DFT results

α-cristobalite SiO2(101) with a surface chlorine density of 4.9 nm⁻², etch step (*O)3SiCl + HCl(g) + H2O(g) → (*O)2SiCl2 + *OH + H2O(g) (HCl breaking the Si-O back bond, with H2O as the proton's relay), cell area 1.63 nm²; r2SCAN+rVV10; length of the newly formed Si–Cl bond in the product: 2.05 angstrom; length of the newly formed O–H bond in the product: 0.96 angstrom